Computed values

Crystal & Symmetry & Case & Theory & Result \\
\hline
WTe2 & - & sheet & PBE+SOC & E$_{vac}$ − E$_{CBM}$ 3.7 eV \\
alpha-Ga4GeO8 & C2/m & +6.75% shear strain between [010] and [001] & r2SCAN & avg. NN distance r$_{NN}$ 1.849 Å; shortest O–neighbor distance in the first coordination shell 1.820 Å; maximum first-shell bond length around oxygen 2.115 Å \\